At the DFT (r2SCAN) level, antipolar orthorhombic Pbca Hf$_{0.5}$Zr$_{0.5}$O$_{2}$ with a holmium cation fraction of 6.25% and a compensating oxygen-vacancy concentration of 1.56% of O sites (stress-free, one quasi-random Hf15Zr15Ho2O63 cell) (remark: not checked against measurements) shows a shortest cell edge in the pseudocubic setting of 5.043 Å, an intermediate pseudocubic lattice parameter of 5.108 Å and a largest pseudocubic lattice parameter of 5.263 Å. At the DD-PBE0 level, F on O's site in amorphous In-Ga oxide (In:Ga = 3:1) (at an O site originally bonded to Ga at 1.91 Å, In at 2.20 Å, In at 2.21 Å, In at 2.33 Å, Fermi level at the conduction band minimum, against ½F2 and ½O2) (remark: a learned potential made the glass; not checked against measurements; one site in one model; includes a lasting rearrangement of the glass) shows an energy of formation for charge state +1 of -0.58 eV. At the r2SCAN+rVV10 level, HNMe2 adsorbed on bare 4H-SiC(11-20) (coverage 0.93 per nm², intact) shows a shortest N_ads–Si_surf bond distance of 1.94 Å, a largest C-N bond length change, adsorbed minus free molecule of 0.037 Å, a largest N-H bond length change, adsorbed minus free molecule of 0.016 Å and a largest C-H bond length change, adsorbed minus free molecule of -0.013 Å. At the DFT-LDA level, an α-In2Se3-type monolayer of Ga2SeTe2 (Te-Ga-Se-Ga-Te from the bottom) (in a form with both metals fourfold, on the polar form's lattice) (remark: not checked against measurements; the gap closes away from the polar form, so it's sensitive to the k-mesh) shows an energy relative to the polar form of -8.04 meV per 5-atom cell.